{"compound": "fully strained In0.5Ga0.5As on (001) InP", "system": "model's 16 In atoms bonded to two As and two P in the InP in a stack", "method": "PBEsol on HSE06 geometries", "remark": "atoms' shifts narrowly missed their lab check; one small model of the interface; the alloy is an ordered stand-in; includes this model's interface dipole", "mean initial-state In 3d binding-energy shift (relative to the mean line inside the In0.5Ga0.5As) [eV]": 0.04, "lowest initial-state In 3d binding-energy shift (relative to the mean line inside the In0.5Ga0.5As) [eV]": 0.02, "highest initial-state In 3d binding-energy shift (relative to the mean line inside the In0.5Ga0.5As) [eV]": 0.05}
{"compound": "a-SiO2/a-InGaZnO4 stack (model 2)", "system": "model's 11 In atoms bonded to five O in the amorphous InGaZnO4 in a stack", "method": "PBEsol on HSE06 geometries", "remark": "atoms' shifts narrowly missed their lab check; one small model of the interface", "mean initial-state In 3d binding-energy shift (relative to the mean line inside the amorphous InGaZnO4) [eV]": 0.08, "lowest initial-state In 3d binding-energy shift (relative to the mean line inside the amorphous InGaZnO4) [eV]": -0.17, "highest initial-state In 3d binding-energy shift (relative to the mean line inside the amorphous InGaZnO4) [eV]": 0.74}